First-principles data

Q: What does optB86b-vdW give for a bilayer of SnSSe (S-Sn-Se from the bottom) in AbC CaB stacking (site order: bottom to top, uppercase = anion) (remark: not checked against measurements)?
A: The Δφ (electrostatic potential in vacuum, above minus below) is 656.4 mV.

Q: What does optB86b-vdW give for a bilayer of H-WSeTe (Se-W-Te from the bottom) midway between AbA BcB and AbA CaC stacking (sites lettered from the bottom, anions in capitals) (remark: not checked against measurements)?
A: The Δφ (electrostatic potential in vacuum, above minus below) is 1258.7 mV.

Task: estimate the optB86b-vdW result for an AbC BaC-stacked antiparallel heterobilayer of MgBr2 on SnSe2 (stacking order: bottom → top, anions: uppercase, in-plane lattices: strained to match) (remark: not checked against measurements).
Answer: Δφ (electrostatic potential in vacuum, above minus below) 135.2 mV, interlayer shear frequency ωS in the rigid-layer model 14.2 cm^-1 and layer-breathing mode (LBM) frequency for rigid layers 28.6 cm^-1

Q: What does HSE06-D3(BJ) on r2SCAN+rVV10 geometries give for an AbA–BcB–AbA–CaC–AbA–BcB-stacked 6-layer MoS2 slab (site order: bottom to top, uppercase = anion) (remark: not checked against measurements)?
A: The Δφ (electrostatic potential in vacuum, above minus below) is -49.3 mV and the OOP 2D polarization (positive when pointing up) is -0.437 pC/m.

Q: What does rev-vdW-DF2 give for a bilayer of ZrSSe (Se-Zr-S from the bottom) on GaSe midway between AbbA BcA and AbbA CaB stacking (sites lettered from the bottom, anions in capitals, strained to a common lattice) (remark: not checked against measurements)?
A: The Δφ (electrostatic potential in vacuum, above minus below) is -27.8 mV.

Q: What does optB86b-vdW give for a heterobilayer of antiparallel GaSe-type AlSe stacked on PtSe2 in the AbC BaaB configuration (stacking order: bottom → top, anions: uppercase, in-plane lattices: strained to match) (remark: not checked against measurements)?
A: The Δφ (electrostatic potential in vacuum, above minus below) is 174.2 mV, the interlayer shear frequency ωS in the rigid-layer model is 15.4 cm^-1 and the layer-breathing mode (LBM) frequency for rigid layers is 27.8 cm^-1.

Task: estimate the HSE06-D3(BJ) on r2SCAN+rVV10 geometries result for a stack of two α-In2Se3-type In2S3 quintuple layers in the AcBbA BcCaB configuration with their tetrahedrally coordinated sides toward the van der Waals gap (layers pressed together at 4 GPa, registry given from bottom to top, anions as capital letters) (remark: not checked against measurements; a layer's own planes slip at some shifts, so it may keep its form only by symmetry).
Answer: Δφ (electrostatic potential in vacuum, above minus below) 43.9 mV

Q: What does HSE06-D3(BJ) on r2SCAN+rVV10 geometries give for ZrSSe stacked AbC CaB on a SnSe2 layer, its Se side down and S side up (Se-Zr-S) (stacking order: bottom → top, anions: uppercase, in-plane lattices: strained to match) (remark: not checked against measurements)?
A: The Δφ (electrostatic potential in vacuum, above minus below) is 0.4 mV.

Task: estimate the HSE06-D3(BJ) on r2SCAN+rVV10 geometries result for a vertically stacked bilayer of ZrSSe over HfSe2 (ZrSSe ordered S-Zr-Se from below) at the midway point between AbC AcB and AbC BaC stacking (stacking order: bottom → top, anions: uppercase, in-plane lattices: strained to match) (remark: not checked against measurements).
Answer: Δφ (electrostatic potential in vacuum, above minus below) -72.2 mV

Task: estimate the optB86b-vdW result for a parallel bilayer of CdI2-type ZnBr2 on GaSe in AbbA CaB stacking (sites lettered from the bottom, anions in capitals, strained to a common lattice) (remark: not checked against measurements).
Answer: Δφ (electrostatic potential in vacuum, above minus below) 95.1 mV, interlayer shear frequency ωS in the rigid-layer model 13.1 cm^-1 and layer-breathing mode (LBM) frequency for rigid layers 26.2 cm^-1

Q: What does optB86b-vdW give for a bilayer of GaSe-type Ga2SSe (Se-Ga-Ga-S from the bottom) on SnS2 midway between AbC AccA and AbC BaaB stacking (stacking order: bottom → top, anions: uppercase, in-plane lattices: strained to match) (remark: not checked against measurements)?
A: The Δφ (electrostatic potential in vacuum, above minus below) is -174.3 mV.

Q: What does rev-vdW-DF2 give for a bilayer of GaSe-type Ga2SSe (S-Ga-Ga-Se from the bottom) on H-MoTe2 in AbA CbbC stacking (stacking order: bottom → top, anions: uppercase, in-plane lattices: strained to match) (remark: not checked against measurements)?
A: The Δφ (electrostatic potential in vacuum, above minus below) is 247.9 mV, the interlayer shear frequency ωS in the rigid-layer model is 13.5 cm^-1 and the layer-breathing mode (LBM) frequency for rigid layers is 24.0 cm^-1.

Task: estimate the rev-vdW-DF2 result for a bilayer of PtSSe (Se-Pt-S from the bottom) on H-MoTe2 in AbA BaC stacking (stacking order: bottom → top, anions: uppercase, in-plane lattices: strained to match) (remark: not checked against measurements).
Answer: Δφ (electrostatic potential in vacuum, above minus below) -853.5 mV, interlayer shear frequency ωS in the rigid-layer model 15.9 cm^-1 and layer-breathing mode (LBM) frequency for rigid layers 26.7 cm^-1